{"compound": "Ba2 Cu4 Zn5", "space_group": "C2/m, #12", "system": "(100) face, 15.3 Å film", "method": "HSE06", "work function [eV]": 2.34}
{"compound": "Mo1 S8 Ti1 V2", "space_group": "Pmm2, #25", "system": "neutral sulfur vacancy (next to 2 Ti and 1 V), 24-atom cell, from the pure elements", "method": "SCAN+rVV10", "remark": "doubtful: it includes the strain energy of another functional's geometry", "defect formation energy [eV]": 1.62}
{"compound": "ZrWSi", "system": "(001) film, about 8 Å thick (on the ordered crystal's own axes), with Ta for the outermost Zr", "method": "MS1", "computed band gap [eV]": 0.00}
{"compound": "SnZnS2", "system": "Cu substituting for Zn in a sheet, 1 in 8", "method": "MACE-MPA-0+D3(BJ) (machine-learned potential)", "substitution energy [eV]": 0.96}
{"compound": "ordered HgSe0.2Te0.8", "space_group": "Cm, #8", "method": "r²SCAN", "energy of formation [eV per atom]": -0.20}
{"compound": "Ba1 In1 P1", "space_group": "Pnma, #62", "method": "r²SCAN", "volume [Å³ per atom]": 30.4}
{"compound": "Ge2 W1", "space_group": "Cmcm, #63", "method": "r²SCAN", "volume [Å³ per atom]": 15.4}
{"compound": "P1 Te1 Y2", "space_group": "R3m, #160", "method": "HSE06", "energy of formation [eV per atom]": -1.77}
{"compound": "As1 P1", "space_group": "P21/m, #11", "system": "2D sheet, 3 layers", "method": "MS1", "ionization potential [eV]": 5.21}
{"compound": "In1 N1 Zr3", "space_group": "Cmcm, #63", "system": "carbon atom occupying a nitrogen lattice site, 1 in 6", "method": "HSE06", "substitution energy [eV]": 1.61}
{"compound": "aragonite CaCO3", "space_group": "Pnma", "system": "(001) surface, 4.0 Å film", "method": "r²SCAN", "ionization potential [eV]": 5.71}
{"compound": "ordered Ga0.2Al0.8As0.4Sb0.6", "space_group": "P1, #1", "system": "neutral oxygen interstitial, 40-atom cell", "method": "r²SCAN", "largest shift of a host atom [Å]": 0.711}
{"compound": "Al4 Co2 Cu1 Ni1", "space_group": "Pmm2, #25", "system": "rhodium atom occupying a cobalt lattice site (site 1 of 2), 1 in 8", "method": "HSE06", "density of states within about 0.4 eV of the Fermi level [states/eV per atom]": 0.205}
{"compound": "As1 Pd2 Si1 Sr1", "space_group": "I4mm, #107", "system": "neutral palladium self-interstitial, 25-atom cell, from the pure elements", "method": "GGA-PBEsol", "defect formation energy [eV]": 1.62}
{"compound": "Bi2 O6 S1", "space_group": "C2/c, #15", "method": "HSE06", "shortest distance between two atoms [Å]": 1.472}
{"compound": "Hf3 N1", "space_group": "P6322, #182", "system": "(11-20) face, 5.5 Å film", "method": "GGA-PBEsol", "surface energy [J/m²]": 2.71}
{"compound": "CsHSe", "space_group": "R3m", "system": "neutral H interstitial, 36-atom cell, from the pure elements", "method": "HSE06", "defect formation energy [eV]": 1.35}
{"compound": "B2 C8 Cu1 N8", "system": "phosphorus atom occupying a nitrogen lattice site (site 1 of 3) in a sheet, 1 in 8", "method": "r2SCAN+D4", "remark": "doubtful", "ionization potential [eV]": 6.99}
{"compound": "Ra1 Te1", "space_group": "Fm-3m, #225", "method": "PET-MAD-S 1.6 (machine-learned potential)", "volume [Å³ per atom]": 48.1}
{"compound": "Mg14 Ni1 Sn1", "space_group": "P-6m2, #187", "method": "HISS", "density of states within about 0.4 eV of the Fermi level [states/eV per atom]": 0.293}
{"compound": "Mg2Au3Ag3", "space_group": "Immm", "method": "BEEF-vdW", "density of states within about 0.4 eV of the Fermi level [states/eV per atom]": 0.276}
{"compound": "In1 Sb3 Se6", "space_group": "P21/m, #11", "method": "HSE06", "computed smallest direct gap [eV]": 0.965}
{"compound": "Au1 Ca2 Pd3", "space_group": "R-3m, #166", "system": "neutral calcium on the gold site, 24-atom cell, from the pure elements", "method": "PET-OMat-S (machine-learned potential)", "defect formation energy [eV]": 1.41}
{"compound": "As1 Sb1 Se1", "space_group": "C2/m, #12", "method": "r2SCAN+D3(BJ)", "computed band gap [eV]": 0.00}
{"compound": "Ag1 K1 Mg1 Se2", "space_group": "P2/c, #13", "method": "PET-OMat-S (machine-learned potential)", "volume [Å³ per atom]": 29.1}
{"compound": "S2 Se2 Sn1 W1", "space_group": "P-6m2, #187", "system": "lead atom occupying a tin lattice site, 1 in 4", "method": "r2SCAN+D3(BJ)", "substitution energy [eV]": 0.79}
{"compound": "In2 Pt1 Sc1", "space_group": "Cmcm, #63", "system": "(001) face, 3.8 Å film", "method": "HSEsol", "remark": "doubtful: it includes the strain energy of another functional's geometry", "surface energy [J/m²]": 1.53}
{"compound": "ordered CdIn0.5Al1.5O4", "space_group": "Cm, #8", "system": "silver atom occupying a cadmium lattice site (site 2 of 2), 1 in 4", "method": "GGA-PBEsol", "remark": "doubtful", "computed widest gap near the Fermi level [eV]": 0.894}
{"compound": "Mo2 N4 Ta1 W1", "space_group": "C2, #5", "method": "HSE06", "density of states within about 0.4 eV of the Fermi level [states/eV per atom]": 0.424}
{"compound": "Co1 Mg1 Ru1 Ta1", "space_group": "F-43m, #216", "system": "neutral tantalum vacancy, 32-atom cell, from the pure elements", "method": "GGA-PBEsol", "defect formation energy [eV]": 4.72}
{"compound": "Al2 O7 Si2", "space_group": "P21/c, #14", "system": "(010) face, 4.7 Å film", "method": "GGA-PBEsol", "surface energy [J/m²]": 0.91}
{"compound": "Ba1 Li1 P1", "space_group": "P-6m2, #187", "system": "(11-20) face, 8.7 Å film", "method": "HSE06", "computed band gap [eV]": 1.14}